At the DFT (PBEsol) level, Ir₂PtNi in I4̄m2 (in the Ir₂CoNi lattice) shows a density of states within about 0.2 eV of the Fermi level of 0.970 states/eV per atom, a mean Fermi velocity of 4.011 10⁵ m/s and a largest spin moment on one atom of 0.000 μB. According to MS-B86bl, ordered Sn₀.₄Ge₀.₆ in R3̄m has a density of states within about 0.2 eV of the Fermi level of 0.080 states/eV per atom. At the PET-MAD-S 1.6+D3(BJ) (machine-learned potential) level, In3P2Sb in P-4m2 shows an elastic constant C44 of 35.31 GPa, a Poisson's ratio (Hill average) of 0.305, a Vickers hardness (empirical estimate) of 3.978 GPa, a longitudinal speed of sound in a polycrystal of 4.249 km/s, a transverse speed of sound in a polycrystal of 2.251 km/s and an elastic Debye temperature of 246.3 K. According to HISS, Cd₂BiSbO₆ in R3̄ (in the Zn₂BiSbO₆ lattice) has a calculated band gap of 3.85 eV.